Crystal & Symmetry & System & Theory & Mean nearest-neighbour Sn–S distance [Å] & Mean nearest-neighbour Ge–S distance [Å] \\
\hline
Cu2ZnSn0.75Ge0.25S4 & Pmn21 & random alloy & r²SCAN & 2.43 & 2.27 \\